Relaxed structures from a DFT study of Ga on Si's site near the interface of Si3N4 on the polar faces of Al0.25Ga0.75N

They can include metastable forms and reference structures, such as a clean host or a free molecule. Learned potentials proposed many of the starting structures, and made any amorphous part.

A periodic cell (Al20Ga56H21N146Si49, net moment 1 μB), relaxed in r2SCAN:
292
Lattice="11.4786 0 0 -0.4415 11.4701 0 -0.3003 -0.2072 23.7841" pbc="T T T"
H 7.279 10.319 0.016
N 10.2 1.207 0.479
N 0.047 6.638 0.542
N 9.178 4.415 0.683
N 6.995 1.985 0.777
N 3.839 2.72 0.84
N 0.754 3.528 0.844
N 6.101 5.034 0.777
N 2.13 8.901 0.834
N 10.566 9.686 0.815
N 4.309 11.082 0.778
N 1.64 0.421 0.936
N 3.108 5.808 0.939
N 8.309 7.375 0.918
N 5.248 8.045 0.906
N 7.473 10.426 1.001
Ga 8.742 2.505 1.25
Ga 10.145 7.863 1.332
Al 9.253 10.971 1.313
Ga 6.543 0.283 1.423
Ga 3.363 0.897 1.436
Al 0.411 1.683 1.357
Ga 5.696 3.192 1.401
Ga 10.955 4.877 1.404
Ga 1.798 7.051 1.373
Al 0.844 10.192 1.407
Ga 2.586 4.103 1.459
Ga 7.843 5.578 1.454
Al 4.769 6.272 1.451
Ga 6.991 8.636 1.54
Ga 3.907 9.332 1.493
N 9.232 10.938 3.227
N 0.362 1.754 3.268
N 8.794 2.516 3.252
N 10.968 4.845 3.312
N 10.107 7.842 3.288
N 0.866 10.076 3.316
N 6.534 0.207 3.366
N 3.495 0.954 3.379
N 5.669 3.32 3.356
N 2.581 4.056 3.402
N 7.831 5.547 3.373
N 4.83 6.327 3.369
N 1.741 7.11 3.367
N 6.954 8.613 3.446
N 3.903 9.318 3.415
Ga 1.689 0.444 3.918
Ga 10.101 1.241 3.941
Ga 7.002 2.012 3.936
Al 3.048 5.827 3.924
Ga 10.551 9.649 3.926
Ga 3.908 2.753 3.986
Ga 0.81 3.517 3.966
Ga 9.207 4.285 3.957
Al 6.093 5.055 3.976
Ga -0.029 6.608 3.989
Ga 8.337 7.343 3.978
Al 5.223 8.076 4.011
Al 2.142 8.854 3.991
Ga 7.46 10.434 3.968
Ga 4.35 11.143 4.029
N 3.006 5.835 5.844
N 1.697 0.456 5.886
N 10.099 1.223 5.889
N 6.994 1.952 5.903
N 3.902 2.746 5.926
N 0.779 3.54 5.917
N 9.257 4.293 5.904
N 6.112 5.036 5.859
N -0.028 6.552 5.936
N 8.34 7.355 5.912
N 5.2 8.122 5.887
N 2.17 8.844 5.89
N 10.537 9.647 5.874
N 7.427 10.451 5.916
N 4.377 11.124 5.976
Al 6.553 0.207 6.534
Ga 8.767 2.491 6.522
Ga 5.675 3.252 6.537
Ga 2.575 4.043 6.523
Al 10.987 4.795 6.524
Ga 7.879 5.552 6.501
Ga 4.78 6.314 6.517
Al 1.726 7.084 6.481
Ga 10.118 7.869 6.531
Ga 6.983 8.64 6.507
Al 3.903 9.36 6.513
Ga 0.833 10.138 6.541
Ga 9.214 10.913 6.544
Ga 3.461 0.958 6.555
Ga 0.385 1.733 6.555
N 6.543 0.207 8.435
N 10.996 4.779 8.419
N 7.833 5.545 8.435
N 1.73 7.07 8.364
N 6.954 8.62 8.448
N 3.937 9.32 8.396
N 3.431 0.991 8.511
N 0.416 1.692 8.52
N 8.763 2.49 8.463
N 5.637 3.273 8.494
N 2.615 3.992 8.483
N 4.833 6.304 8.474
N 10.112 7.902 8.469
N 0.848 10.176 8.506
N 9.213 10.911 8.49
Ga 9.204 4.3 9.035
Ga -0.034 6.594 9.023
Ga 8.322 7.353 9.016
Al 5.231 8.081 9.024
Al 1.723 0.444 9.138
Ga 10.092 1.22 9.131
Ga 6.986 1.985 9.103
Al 3.904 2.742 9.102
Ga 0.845 3.503 9.132
Al 6.113 5.022 9.052
Ga 3.027 5.8 9.087
Ga 2.166 8.834 9.071
Ga 7.435 10.404 9.102
Ga 4.315 11.123 9.062
Ga 10.554 9.69 9.191
N 6.135 4.988 10.946
N -0.015 6.627 10.947
N 8.352 7.375 10.925
N 5.221 8.072 10.909
N 1.688 0.438 11.043
N 3.906 2.745 11.001
N 9.197 4.302 10.958
N 2.973 5.817 11.037
N 2.2 8.759 11.012
N 4.261 11.035 10.999
N 10.082 1.286 11.075
N 7.044 1.969 11.076
N 0.821 3.476 11.141
N 7.431 10.406 11.057
N 10.549 9.751 11.195
Ga 10.97 4.854 11.524
Ga 6.461 0.155 11.613
Al 0.369 1.675 11.638
Al 8.794 2.564 11.597
Ga 5.671 3.214 11.629
Ga 7.867 5.616 11.579
Ga 4.791 6.262 11.552
Ga 10.108 7.903 11.595
Ga 6.989 8.594 11.559
Al 3.925 9.252 11.589
Ga 3.462 0.94 11.706
Al 1.677 7.052 11.657
Ga 2.61 4.035 11.777
Ga 0.958 10.082 11.759
Ga 9.114 11.034 11.868
H 0.35 1.432 13.245
H 3.589 1.113 13.281
N 6.02 -0.008 13.438
N 8.958 2.957 13.4
N 10.803 5.205 13.459
N 8.091 5.789 13.492
N 5.02 6.089 13.454
N 1.414 7.133 13.545
N 10.017 7.833 13.501
N 6.992 8.28 13.452
N 4.1 8.659 13.538
N 1.714 9.813 13.57
N 8.95 0.052 13.733
N 5.557 3.128 13.735
N 2.943 4.26 13.663
H -0.004 4.538 13.862
Si 9.147 4.574 13.937
H 4.303 9.607 13.902
H 6.53 3.375 13.953
Si 8.414 7.43 14.002
Si 5.509 7.599 14.039
Si -0.193 6.843 14.113
Si 4.55 4.642 14.205
H 0.409 2.65 14.277
Si 2.413 8.357 14.253
Si 6.964 11.185 14.434
Si 5.613 1.334 14.468
Si 8.822 1.661 14.508
Ga 0.881 10.641 14.873
N 0.536 3.356 15.014
Si 2.163 3.89 15.122
N 7.239 1.386 15.154
H 9.699 10.475 15.165
N 1.443 0.92 15.564
N 9.191 4.375 15.61
N 10.574 10.696 15.637
N 3.343 2.728 15.736
N 8.485 7.898 15.714
N 4.646 0.47 15.803
N 10.022 1.866 15.8
N 5.687 7.654 15.759
N 6.59 10.188 15.774
N 4.691 4.826 15.942
N -0.372 6.809 15.873
Si 10.572 3.479 16.03
N 2.785 8.126 15.987
Si 3.047 1.173 16.233
H 9.069 5.19 16.194
N 1.939 5.251 16.243
Si -0.208 0.873 16.259
Si 7.033 8.605 16.287
Si 4.355 7.948 16.735
Si 9.822 7.607 16.754
N 1.335 10.21 16.812
Si 5.29 10.871 16.774
H 6.419 2.076 16.919
Si 4.534 3.349 16.853
Si 0.494 5.758 17.009
Si 3.433 5.398 17.051
Si -0.294 10.237 17.233
Si 2.525 9.239 17.442
N 4.266 9.588 17.399
N 11.063 4.211 17.473
N 5.7 2.377 17.588
H 6.814 6.065 17.687
N 10.355 8.934 17.809
N -0.157 0.351 17.933
N 2.64 1.354 17.872
N 9.404 6.461 17.945
N 4.034 6.715 17.937
N 6.869 0.133 18.036
N 7.094 8.779 18.006
N 3.489 4.018 18.065
H 2.082 0.62 18.276
N 0.61 6.748 18.447
H 8.742 2.146 18.517
Si 7.93 6.011 18.644
Si 7.375 10.365 18.74
Si 2.671 2.764 18.834
Si 10.055 3.895 18.92
Si 5.936 1.288 19.012
N 9.624 2.216 19.019
N 8.353 4.446 19.191
Si 10.57 6.522 19.232
N 2.107 8.868 19.181
Si 10.337 0.699 19.342
N 8.977 10.67 19.384
Si 10.116 9.304 19.516
Si 6.5 8.135 19.568
Si 4.27 6.29 19.667
N 4.981 -0.033 19.813
N 1.275 3.04 19.833
Si 1.611 7.281 19.79
N 10.922 4.989 19.939
N 3.784 2.343 20.039
N 5.424 4.92 20.018
N 2.565 5.871 20.132
N 7.5 6.875 20.101
N 4.891 7.934 20.115
N 6.398 2.496 20.231
N 9.902 7.779 20.178
N 6.635 9.764 20.175
Si 7.111 4.066 20.294
N 2.144 0.33 20.387
Si 1.725 10.075 20.441
Si 1.116 4.669 20.479
N -0.022 9.901 20.461
Si 4.9 3.393 20.631
Si 3.778 0.765 20.665
Si 4.784 9.752 20.657
Si 1.127 1.608 20.927
N 10.987 0.94 21.029
H -0.381 10.707 20.988
Si 8.694 7.383 21.328
N 0.709 7.379 21.416
H 0.168 8.242 21.378
N 3.145 9.886 21.529
Si 7.262 10.106 21.774
N 8.366 0.297 22.018
N 7.355 4.336 22.034
N 0.774 4.842 22.191
N 9.549 6.042 22.221
N 8.21 8.76 22.175
N 4.08 0.951 22.343
N 4.524 3.664 22.288
N 5.533 10.158 22.261
H 7.561 0.838 22.355
Si 9.804 1.268 22.4
N 1.674 2.313 22.405
N 10.112 3.048 22.386
H 5.488 6.155 22.404
Si -0.16 6.256 22.509
Si 8.962 4.416 22.694
Si 5.778 4.765 22.811
Si 4.055 10.836 22.816
Si 3.433 2.426 22.905
Si 0.374 3.362 22.907
H 1.907 8.671 23.597
H 10.21 9.454 23.575
H 7.951 7.317 23.691
H 4.976 7.892 23.669

A periodic cell (Al20Ga56H21N146Si49, charge -1), relaxed in r2SCAN:
292
Lattice="11.4786 0 0 -0.4415 11.4701 0 -0.3003 -0.2072 23.7841" pbc="T T T"
H 7.271 10.321 0.015
N 10.201 1.205 0.477
N 0.044 6.634 0.544
N 9.178 4.411 0.682
N 6.995 1.983 0.779
N 3.837 2.72 0.836
N 0.753 3.525 0.841
N 6.098 5.032 0.772
N 2.129 8.9 0.832
N 10.566 9.683 0.812
N 4.31 11.082 0.778
N 1.64 0.419 0.939
N 3.107 5.808 0.941
N 8.307 7.373 0.915
N 5.247 8.044 0.903
N 7.472 10.425 0.999
Ga 8.746 2.501 1.242
Ga 10.143 7.86 1.328
Al 9.253 10.971 1.307
Ga 6.541 0.281 1.421
Ga 3.363 0.897 1.431
Al 0.409 1.681 1.352
Ga 5.693 3.192 1.395
Ga 10.954 4.874 1.4
Ga 7.842 5.575 1.448
Al 4.769 6.271 1.446
Ga 1.795 7.05 1.37
Al 0.843 10.19 1.405
Ga 2.583 4.1 1.454
Ga 6.991 8.635 1.536
Ga 3.905 9.332 1.489
N 8.793 2.515 3.248
N 9.23 10.937 3.223
N 0.361 1.754 3.266
N 10.967 4.844 3.309
N 10.105 7.842 3.285
N 0.864 10.074 3.314
N 6.532 0.207 3.365
N 3.494 0.954 3.377
N 5.666 3.32 3.352
N 2.579 4.056 3.399
N 7.829 5.547 3.368
N 4.829 6.327 3.366
N 1.739 7.11 3.365
N 6.951 8.613 3.442
N 3.901 9.318 3.413
Ga 1.687 0.444 3.916
Ga 10.1 1.24 3.939
Ga 7.001 2.012 3.933
Al 3.046 5.827 3.921
Ga 10.549 9.649 3.925
Ga 3.907 2.753 3.985
Ga 0.808 3.517 3.964
Ga 9.205 4.284 3.953
Al 6.091 5.055 3.973
Ga -0.031 6.608 3.987
Ga 8.335 7.343 3.976
Al 5.221 8.076 4.009
Al 2.14 8.854 3.99
Ga 7.459 10.434 3.966
Ga 4.348 11.143 4.028
N 3.003 5.837 5.84
N 1.695 0.456 5.883
N 10.097 1.224 5.886
N 6.99 1.953 5.899
N 3.899 2.746 5.923
N 0.777 3.541 5.914
N 9.254 4.294 5.899
N 6.11 5.037 5.854
N -0.031 6.553 5.933
N 8.338 7.356 5.908
N 5.197 8.124 5.884
N 2.167 8.846 5.887
N 10.535 9.648 5.871
N 7.424 10.452 5.913
N 4.374 11.125 5.974
Al 6.551 0.208 6.535
Ga 8.763 2.492 6.52
Ga 5.672 3.253 6.538
Ga 2.572 4.045 6.524
Al 10.984 4.797 6.522
Ga 7.876 5.553 6.5
Ga 4.777 6.315 6.518
Al 1.724 7.085 6.482
Ga 10.116 7.871 6.532
Ga 6.981 8.641 6.508
Al 3.899 9.361 6.515
Ga 0.831 10.139 6.544
Ga 9.212 10.913 6.545
Ga 3.457 0.958 6.559
Ga 0.384 1.734 6.557
N 6.539 0.209 8.433
N 10.992 4.782 8.413
N 7.829 5.547 8.431
N 1.728 7.074 8.362
N 6.951 8.622 8.446
N 3.933 9.321 8.395
N 3.427 0.993 8.512
N 0.414 1.695 8.517
N 8.758 2.493 8.456
N 5.633 3.276 8.49
N 2.614 3.995 8.479
N 4.831 6.307 8.471
N 10.109 7.906 8.467
N 0.846 10.179 8.505
N 9.21 10.911 8.487
Ga 9.2 4.302 9.036
Ga -0.038 6.596 9.025
Ga 8.319 7.355 9.019
Al 5.227 8.084 9.029
Ga 10.087 1.223 9.13
Ga 6.982 1.988 9.106
Al 3.9 2.745 9.108
Ga 0.842 3.508 9.136
Al 6.11 5.023 9.056
Ga 3.024 5.802 9.091
Ga 2.162 8.838 9.082
Ga 7.432 10.407 9.107
Ga 4.312 11.125 9.071
Al 1.718 0.445 9.151
Ga 10.553 9.694 9.201
N 6.132 4.989 10.945
N -0.019 6.631 10.943
N 8.348 7.376 10.924
N 5.217 8.075 10.909
N 3.902 2.75 11.001
N 9.191 4.304 10.953
N 2.971 5.821 11.035
N 2.195 8.763 11.018
N 4.258 11.037 11.002
N 1.68 0.441 11.05
N 10.071 1.29 11.061
N 7.037 1.972 11.072
N 0.82 3.487 11.129
N 7.429 10.409 11.055
N 10.548 9.755 11.198
Ga 10.964 4.858 11.531
Ga 6.458 0.159 11.621
Al 0.356 1.688 11.646
Al 8.789 2.566 11.6
Ga 5.665 3.215 11.642
Ga 7.863 5.617 11.587
Ga 4.788 6.263 11.56
Ga 10.105 7.907 11.601
Ga 6.986 8.597 11.562
Al 3.921 9.253 11.604
Ga 3.454 0.944 11.716
Al 1.672 7.054 11.662
Ga 2.607 4.04 11.791
Ga 0.957 10.087 11.8
Ga 9.113 11.042 11.877
H 0.279 1.501 13.226
H 3.588 1.118 13.281
N 6.025 0.002 13.443
N 8.942 2.961 13.398
N 10.783 5.214 13.448
N 6.995 8.282 13.45
N 8.08 5.789 13.498
N 5.027 6.088 13.456
N 1.409 7.117 13.543
N 10.013 7.836 13.501
N 4.107 8.65 13.536
N 1.72 9.791 13.59
N 8.95 0.057 13.725
N 5.565 3.131 13.736
N 2.953 4.27 13.666
H 6.542 3.372 13.949
H -0.029 4.545 13.878
Si 9.141 4.575 13.942
H 4.297 9.597 13.911
Si 8.413 7.431 14.005
Si 5.515 7.598 14.042
Si -0.2 6.84 14.113
Si 4.558 4.643 14.219
H 0.434 2.678 14.311
Si 2.415 8.336 14.258
Si 6.969 11.194 14.439
Si 5.617 1.336 14.487
Si 8.844 1.663 14.516
N 0.526 3.446 14.989
Ga 0.981 10.642 14.951
Si 2.163 3.902 15.127
H 9.733 10.438 15.141
N 7.252 1.388 15.161
N 1.448 0.948 15.469
N 9.192 4.363 15.613
N 10.6 10.664 15.618
N 3.363 2.753 15.735
N 8.485 7.896 15.714
N 4.633 0.481 15.797
N 10.068 1.858 15.777
N 5.702 7.65 15.759
N 6.583 10.19 15.772
N -0.374 6.806 15.874
Si 10.591 3.477 16.022
N 4.716 4.841 15.953
N 2.811 8.086 15.979
Si -0.123 0.857 16.179
Si 2.978 1.201 16.186
H 9.064 5.173 16.203
N 1.954 5.262 16.257
Si 7.036 8.611 16.287
Si 4.368 7.942 16.731
Si 9.819 7.606 16.756
Si 5.265 10.871 16.764
H 6.426 2.073 16.922
Si 4.542 3.351 16.851
N 1.318 10.105 16.857
Si 0.503 5.76 17.009
Si 3.449 5.401 17.056
Si -0.303 10.218 17.218
N 4.264 9.574 17.402
N 11.066 4.216 17.472
Si 2.52 9.19 17.467
N 5.711 2.381 17.591
H 6.813 6.061 17.694
N 2.628 1.365 17.849
N 10.319 8.931 17.811
N -0.151 0.342 17.9
N 9.403 6.455 17.946
N 4.048 6.717 17.948
N 6.863 0.126 18.034
N 7.095 8.777 18.008
N 3.505 4.021 18.075
H 2.056 0.629 18.234
H 8.766 2.144 18.475
N 0.613 6.751 18.454
Si 7.932 6.007 18.646
Si 7.376 10.366 18.737
Si 2.672 2.757 18.817
Si 10.062 3.894 18.912
Si 5.937 1.283 19.006
N 9.63 2.215 19.01
N 8.355 4.443 19.196
Si 10.572 6.522 19.229
N 2.135 8.84 19.224
Si 10.354 0.694 19.297
N 8.976 10.674 19.386
Si 10.113 9.303 19.509
Si 6.502 8.134 19.567
Si 4.273 6.29 19.669
N 4.985 -0.039 19.82
N 1.28 3.037 19.831
Si 1.614 7.273 19.806
N 10.924 4.988 19.942
N 3.779 2.34 20.038
N 5.429 4.919 20.029
N 2.568 5.862 20.143
N 7.502 6.874 20.103
N 4.899 7.931 20.13
N 6.395 2.491 20.235
N 9.908 7.777 20.184
N 6.638 9.762 20.175
Si 7.111 4.059 20.291
N 2.147 0.321 20.391
Si 1.728 10.064 20.446
Si 1.12 4.662 20.475
N -0.02 9.894 20.462
Si 4.897 3.389 20.625
Si 3.778 0.763 20.66
Si 4.786 9.748 20.659
Si 1.13 1.603 20.916
N 10.989 0.941 21.014
H -0.377 10.711 20.973
Si 8.696 7.381 21.325
N 0.71 7.375 21.433
H 0.17 8.24 21.387
N 3.149 9.883 21.545
Si 7.266 10.102 21.77
N 8.37 0.292 22.021
N 7.354 4.329 22.036
N 0.773 4.837 22.191
N 9.547 6.038 22.226
N 8.21 8.755 22.181
N 4.082 0.951 22.343
N 4.521 3.662 22.286
N 5.54 10.158 22.267
H 7.566 0.833 22.362
Si 9.81 1.264 22.378
N 1.672 2.306 22.403
N 10.111 3.044 22.385
H 5.488 6.156 22.405
Si -0.162 6.249 22.506
Si 8.961 4.412 22.69
Si 5.776 4.763 22.802
Si 4.058 10.835 22.812
Si 3.43 2.424 22.898
Si 0.373 3.356 22.901
H 1.905 8.671 23.594
H 10.209 9.451 23.572
H 7.95 7.321 23.688
H 4.976 7.894 23.666

A periodic cell (Al20Ga56H21N146Si49, net moment 1 μB), relaxed in r2SCAN:
292
Lattice="11.4786 0 0 -0.4415 11.4701 0 -0.3003 -0.2072 23.7841" pbc="T T T"
H 7.298 10.345 0.008
N 10.2 1.207 0.49
N 0.045 6.648 0.534
N 9.182 4.426 0.662
N 7.002 1.989 0.781
N 6.122 5.046 0.78
N 2.136 8.905 0.834
N 10.574 9.698 0.811
N 4.331 11.06 0.803
N 1.651 0.426 0.945
N 3.852 2.728 0.86
N 0.752 3.537 0.859
N 3.113 5.811 0.932
N 8.318 7.391 0.901
N 5.254 8.044 0.903
N 7.481 10.433 0.997
Ga 8.748 2.515 1.244
Ga 10.149 7.877 1.323
Al 9.258 10.976 1.318
Ga 6.555 0.287 1.433
Ga 3.378 0.897 1.438
Al 0.418 1.687 1.361
Ga 5.708 3.203 1.403
Ga 10.953 4.891 1.398
Ga 7.86 5.596 1.446
Al 4.776 6.275 1.446
Ga 1.801 7.055 1.364
Al 0.851 10.197 1.407
Ga 2.59 4.108 1.462
Ga 6.996 8.643 1.531
Ga 3.91 9.32 1.508
N 8.797 2.53 3.246
N 9.233 10.948 3.228
N 0.366 1.765 3.269
N 10.967 4.863 3.306
N 10.107 7.859 3.28
N 0.869 10.085 3.315
N 6.538 0.217 3.374
N 3.502 0.962 3.381
N 5.674 3.334 3.357
N 2.584 4.07 3.404
N 7.834 5.565 3.364
N 4.83 6.34 3.364
N 1.743 7.124 3.357
N 6.953 8.625 3.439
N 3.903 9.325 3.425
Ga 1.693 0.455 3.912
Ga 10.102 1.254 3.933
Ga 7.006 2.026 3.933
Ga 9.205 4.302 3.945
Al 3.048 5.844 3.92
Ga 10.554 9.662 3.924
Ga 3.912 2.764 3.98
Ga 0.809 3.534 3.957
Al 6.095 5.072 3.968
Ga -0.027 6.628 3.979
Ga 8.34 7.36 3.972
Al 5.224 8.086 4.012
Al 2.142 8.865 3.993
Ga 7.464 10.442 3.969
Ga 4.353 11.151 4.031
N 3.001 5.865 5.839
N 1.697 0.474 5.88
N 10.098 1.24 5.879
N 6.992 1.969 5.9
N 3.9 2.762 5.92
N 0.776 3.565 5.908
N 9.249 4.316 5.888
N 6.106 5.059 5.851
N -0.029 6.584 5.925
N 8.337 7.376 5.905
N 5.195 8.14 5.887
N 2.167 8.867 5.89
N 10.538 9.668 5.87
N 7.427 10.465 5.918
N 4.373 11.139 5.98
Al 6.551 0.222 6.525
Ga 0.385 1.754 6.535
Ga 8.769 2.513 6.503
Ga 5.673 3.275 6.523
Ga 2.577 4.072 6.504
Al 10.977 4.83 6.496
Ga 7.872 5.574 6.49
Ga 4.774 6.334 6.519
Al 1.722 7.112 6.486
Ga 10.113 7.893 6.528
Ga 6.976 8.653 6.505
Al 3.897 9.375 6.52
Ga 0.833 10.159 6.539
Ga 9.217 10.93 6.539
Ga 3.456 0.975 6.551
N 6.537 0.221 8.427
N 8.766 2.517 8.441
N 10.972 4.834 8.378
N 7.815 5.571 8.423
N 1.723 7.117 8.373
N 6.934 8.633 8.445
N 3.923 9.34 8.409
N 3.42 1.012 8.517
N 0.414 1.727 8.497
N 5.632 3.299 8.48
N 2.622 4.032 8.459
N 4.819 6.329 8.476
N 10.097 7.937 8.466
N 0.845 10.21 8.503
N 9.217 10.931 8.488
Ga 9.195 4.334 9.006
Al 6.098 5.049 9.047
Ga -0.045 6.633 9.017
Ga 8.309 7.374 9.012
Al 5.212 8.097 9.044
Al 1.699 0.475 9.138
Ga 10.097 1.252 9.107
Ga 6.988 2.009 9.061
Al 3.897 2.772 9.071
Ga 0.829 3.564 9.059
Ga 3.012 5.84 9.096
Ga 2.15 8.88 9.111
Ga 7.435 10.409 9.071
Ga 4.308 11.139 9.055
Ga 10.569 9.713 9.194
N 9.181 4.334 10.924
N 6.109 5.006 10.944
N -0.032 6.691 10.936
N 8.326 7.391 10.918
N 5.182 8.079 10.935
N 7.051 1.986 11.021
N 3.901 2.767 10.982
N 0.795 3.582 11.017
N 7.44 10.397 11.024
N 4.258 11.061 11.01
N 1.656 0.497 11.062
N 10.092 1.312 11.063
N 2.94 5.869 11.052
N 2.17 8.842 11.062
N 10.582 9.781 11.208
Ga 6.493 0.172 11.539
Al 8.793 2.596 11.545
Ga 10.943 4.918 11.499
Ga 3.444 0.977 11.594
Al 0.375 1.824 11.621
Ga 5.68 3.217 11.588
Ga 7.849 5.627 11.573
Ga 4.757 6.251 11.6
Ga 10.078 7.94 11.592
Ga 6.955 8.592 11.569
Al 3.901 9.269 11.646
Ga 2.557 4.06 11.722
Al 1.645 7.134 11.679
Ga 9.146 11.022 11.744
Ga 0.975 10.177 11.92
H 3.455 1.1 13.3
N 8.918 2.945 13.346
N 6.163 0.015 13.362
N 10.73 5.303 13.406
N 6.91 8.22 13.448
N 8.028 5.753 13.493
N 4.964 5.972 13.53
N 1.313 7.356 13.541
N 9.912 7.88 13.48
H 0.218 0.975 13.567
N 2.89 4.155 13.587
N 4.07 8.608 13.582
N 9.046 -0.065 13.739
N 5.563 3.04 13.682
N 1.858 10.091 13.75
H 0.264 2.938 13.943
H 6.506 3.386 13.912
Si 9.123 4.566 13.922
H -0.074 4.662 13.863
H 4.385 9.52 13.947
Si 8.347 7.398 13.991
Si -0.275 6.933 14.092
Si 5.446 7.507 14.061
Si 4.466 4.468 14.19
Si 2.329 8.524 14.334
H 9.33 10.894 14.32
Si 5.772 1.327 14.438
Si 7.005 11.119 14.44
Si 8.869 1.7 14.516
Ga 3.058 0.039 14.708
N 0.391 3.5 14.805
Si 0.046 0.766 15.047
Si 2.019 3.91 15.024
N 7.342 1.33 15.152
N 10.712 10.668 15.423
N 4.765 0.42 15.599
N 10.189 1.746 15.61
N 9.154 4.251 15.587
N 1.738 1.216 15.72
N 2.612 2.418 15.707
N 8.423 7.813 15.701
N 6.607 10.121 15.747
N -0.42 6.794 15.832
N 5.623 7.594 15.776
N 4.371 4.258 15.898
Si 10.583 3.374 15.966
N 1.914 5.276 16.147
N 2.682 8.198 16.057
H 9.008 5.036 16.209
Si 6.998 8.534 16.283
Si 9.802 7.613 16.708
Si 4.278 7.9 16.74
Si 5.31 10.858 16.712
Si 3.901 2.734 16.894
Si 0.478 5.75 16.944
Si 3.404 5.194 17.006
Si -0.382 10.314 16.965
H 6.193 2.367 17.081
N 1.407 10.413 17.087
Si 1.613 0.578 17.378
N 11.076 4.15 17.407
N 4.277 9.581 17.386
Si 2.523 9.277 17.507
N 5.357 2.179 17.632
H 6.814 6.046 17.669
N 10.379 8.976 17.683
N 9.408 6.448 17.902
N 4.042 6.558 17.852
N 6.87 0.098 18.005
N 2.897 1.423 18.037
N 7.103 8.748 17.99
N 0.083 0.35 18.09
N 3.217 3.908 18.063
N 0.614 6.733 18.401
H 3.504 0.738 18.491
Si 7.944 5.992 18.61
Si 7.402 10.342 18.702
Si 10.069 3.859 18.849
Si 5.924 1.213 18.983
N 9.664 2.189 19.023
Si 2.604 2.804 19.084
N 8.352 4.414 19.141
H 8.66 2.147 19.15
Si 10.574 6.517 19.179
N 2.151 8.81 19.22
Si 10.412 0.683 19.339
N 9.018 10.677 19.292
Si 10.18 9.312 19.4
Si 6.507 8.11 19.54
Si 4.253 6.232 19.609
N 4.934 -0.034 19.811
Si 1.611 7.232 19.77
N 1.154 2.972 19.933
N 10.903 4.979 19.888
N 5.408 4.872 19.98
N 2.553 5.819 20.126
N 7.509 6.847 20.076
N 9.906 7.795 20.095
N 4.886 7.895 20.053
N 6.641 9.749 20.148
N 3.709 2.359 20.249
N 6.41 2.465 20.173
Si 7.109 4.061 20.249
N 2.153 0.296 20.458
Si 1.047 4.65 20.493
N -0.002 9.848 20.457
Si 1.728 10.029 20.459
Si 4.933 3.362 20.664
Si 4.782 9.707 20.653
Si 3.776 0.734 20.773
Si 1.104 1.533 21.032
H -0.39 10.626 21.005
N 10.982 0.859 21.103
Si 8.722 7.388 21.274
H 0.157 8.213 21.322
N 0.696 7.346 21.388
N 3.164 9.866 21.547
Si 7.276 10.084 21.751
N 8.36 0.281 22.016
N 7.369 4.32 21.998
N 8.232 8.748 22.145
N 0.748 4.831 22.198
N 9.556 6.044 22.189
N 5.548 10.121 22.248
H 7.547 0.815 22.347
N 4.592 3.64 22.327
N 4.117 0.922 22.421
Si 9.801 1.243 22.417
N 10.117 3.028 22.386
H 5.519 6.146 22.384
N 1.685 2.293 22.465
Si -0.167 6.257 22.503
Si 8.974 4.412 22.665
Si 5.816 4.765 22.817
Si 4.084 10.793 22.847
Si 3.46 2.424 22.925
Si 0.372 3.351 22.925
H 1.918 8.681 23.597
H 10.221 9.47 23.57
H 7.964 7.335 23.673
H 4.976 7.896 23.667
